Computed values

Q: What does evGW0@r2SCAN give for tetragonal BeMg$_3$S$_4$ (I-42m, tetragonal)?
A: The theoretical direct band gap is 5.378 eV.